formula; case; functional; Sc–O(leaving group) distance [Å]; absolute value of the imaginary frequency [cm^-1]
TS3 for Sc–O bond cleavage in Sc(OH)F(H2O)-OSc(OH)2(H2O) (Sc2O3 cluster model) by aqueous HF2⁻; "3 further explicit waters, etchant at 1 mol/L, a path on which the metal first binds the new group; at this point: 2 H transfers"; B3LYP-D4/C-PCM; 2.292; 868